DFT results

pristine W(110) compared with an amorphous Si₃N₄ surface carrying 4.3 NH₂ and 4.3 NH groups per nm², initial uptake of Mo(CO)6 after the inhibitor thiophene (100 Pa; a layer with a one-molecule gap in each cell wherever it stays), precursor partial pressure 10 Pa; transition-state theory on r2SCAN+rVV10 (no better than guessing on published processes) (remark: this method missed its lab check on sticking probabilities; first steps on ideal surfaces, not a film's selectivity; one patch of a glass that a learned potential made; the slab has a lower form; this approach missed its lab check on selectivity; uptake on W(110) may be too high); decadic logarithm of the uptake rate ratio r(W(110))/r(Si₃N₄) at 150 °C 11.8; decadic logarithm of the uptake rate ratio r(W(110))/r(Si₃N₄) at 250 °C 10.3; decadic logarithm of the uptake rate ratio r(W(110))/r(Si₃N₄) at 350 °C 9.3